With r2SCAN+rVV10, we obtain for the reaction Hf-O-H* + InMe3 → Hf-O-InMe2* + CH4 (next cycle's ligand exchange; following O-H* + HfCl4 → O-HfCl3* + HCl and then O-HfCl3* + H2O → O-HfCl2(OH)* + HCl and then O-HfCl2(OH)* + H2O → O-HfCl(OH)2* + HCl and then O-HfCl(OH)2* + H2O → O-Hf(OH)3* + HCl; the grafted Hf is bonded to one O and one OH of the surface) on OH-terminated α-cristobalite SiO2(101), 4.9 single SiOH/nm² (1.63 nm² cell) a ZPE shift of the forward reaction barrier, from the adsorbed state of -0.09 eV, a ΔE_ZPE of the TS with respect to the separated reactants of -0.02 eV, a zero-point vibrational contribution to ΔE_ads in the pre-reaction state of 0.07 eV and a zero-point vibrational contribution to the energy of reaction, from isolated reactants to isolated products of 0.09 eV.